Computed values

GGA-PBEsol run on Y2C3N6 (C2/m, monoclinic) finished: static dielectric constant = 11.1
GGA-PBEsol run on ZnBeSiGeAs4 (I-4, tetragonal) (remark: doubtful) finished: static dielectric constant = 14.4
GGA-PBEsol run on TiZrHf2O8 (Imm2, orthorhombic) finished: static dielectric constant = 58.3
GGA-PBEsol run on NbTaY2N4O2 (C2, monoclinic) finished: static dielectric constant = 143.9
r²SCAN+D3(BJ) run on In2AlCu3Se6 (C2, monoclinic) (remark: doubtful) finished: static dielectric constant = 12.3
GGA-PBEsol run on PdNiMg2O6 (R3, rhombohedral) (remark: doubtful) finished: static dielectric constant = 12.6
GGA-PBEsol run on Ag3CuCs4O4 (Fmm2, orthorhombic) (remark: doubtful) finished: static dielectric constant = 8.1
GGA-PBEsol run on Pd2Rb3CsSe4 (Cm, monoclinic) finished: static dielectric constant = 10.2
GGA-PBEsol run on TaNa2CsSe3S (Cm, monoclinic) finished: static dielectric constant = 8.2
GGA-PBEsol run on CaMgAgGaSe4 (I-4) finished: static dielectric constant = 8.9
GGA-PBEsol run on CuK2Rb3AsP (R3m, rhombohedral) (remark: doubtful) finished: static dielectric constant = 15.2
GGA-PBEsol run on Zn3V2O8 (R-3m) finished: static dielectric constant = 12.8
GGA-PBEsol run on Zr3HfO8 (P422, tetragonal) finished: static dielectric constant = 37.6
GGA-PBEsol run on Sn5GeSi6N16 (P1, triclinic) finished: static dielectric constant = 11.8
GGA-PBEsol run on Au3NaK2C6 (C2/m, monoclinic) finished: static dielectric constant = 9.2
GGA-PBEsol run on MgKSbCl6 (P312, trigonal) finished: static dielectric constant = 8.8
GGA-PBEsol run on AlInV2O8 (C2/m) finished: static dielectric constant = 9.4
GGA-PBEsol run on NaF3 (R-3m) finished: static dielectric constant = 8.5
GGA-PBEsol run on InAlN2 (P3m1, trigonal) (remark: doubtful) finished: static dielectric constant = 11.0
r²SCAN run on LiNa3H12Si8O24 (P1, triclinic) finished: static dielectric constant = 5.1
GGA-PBEsol run on TiSnSr2O6 (Fm-3m, cubic) finished: static dielectric constant = 49.4
GGA-PBEsol run on Mg4K2Cs2Sb3As (I4mm, tetragonal) (remark: doubtful) finished: static dielectric constant = 13.1
GGA-PBEsol run on Sr5N2S2 (C2/m, monoclinic) (remark: doubtful) finished: static dielectric constant = 17.5
GGA-PBEsol run on ScLa3O6 (R3, rhombohedral) finished: static dielectric constant = 23.5